PBE predicts that the (11-20) surface plane of ordered In0.75Al0.25N in P3m1 (5.1 Å thick) (remark: doubtful: it includes the strain energy of another functional's geometry) has a surface energy σ of 1.3 J/m².

PBE gives the (010) surface of NbW2MoSi8 in Cmmm (11.9 Å film) an electronic density of states near the Fermi level (within about 0.2 eV) of 0.440 states/eV per atom.

LDA gives the neutral indium self-interstitial in Y2InN3 in I4/mmm (30-atom host supercell, chemical potentials taken from the elemental phases) (remark: doubtful: it includes the strain energy of another functional's geometry) a formation enthalpy of 6.5 eV.

PBE gives an arsenic dopant on a selenium site (2-fold site) in LiPSe2 in Cc (1 in every 16, with +2.4% equibiaxial strain parallel to (100) in the ordered crystal's frame) a unit cell dimension a of 12.29 angstrom, a lattice parameter b of 5.703 angstrom, a length of lattice vector c of 5.667 angstrom, an average distance from the impurity site to the 2 nearest atoms of 2.349 angstrom and a ΔV_atom/V_atom of 0.259 %.

PET-OMat-S (machine-learned potential) predicts that the (11-20) surface plane of Li2ZnSi3 in P3m1 (4.1 Å thick) has a surface energy σ of 0.7 J/m².

PBEsol+D3(BJ) gives MgCdZnO3 in Cm an effective mass of electrons of 0.19 mₑ.

PBEsol predicts that Pt substituting for Ni (site 3 of 3) in CuNiS2 in P3m1 (1 in 9) has a ΔE_sub of 0.5 eV.

PBEsol predicts that a bismuth dopant on a selenium site (next to 3 Hg and 1 Zn) in ordered Hg0.5Zn0.5Se in P3m1 (1 out of 16) has a ΔE_sub of 1.7 eV.